Calculated properties

bare InP(110), etch step NF3(g) → F (on 1 In) + NF2 (on 1 P) (NF3 breaking its N-F bond), 1.47 nm² cell
functional: RPBE//r2SCAN+rVV10
remark: not checked against measurements
adsorption energy before reaction (negative if bound): 0.17 eV
reaction energy (from the separated reactants to the product): -1.51 eV